Calculations on subsurface interstitial P under the stepped Ru(10-15) surface (1.0 P atoms/nm², most stable site 2.15 to 4.3 Å deep) with rev-vdW-DF2 (remark: metastable, as a structure with a displaced host atom lies over 1 eV lower) yield a height of P relative to the top atomic plane of the clean surface of -4.18 Å, a distance from the phosphorus atom to its nearest ruthenium neighbor of 2.12 Å and a P Bader charge of 0.20 e.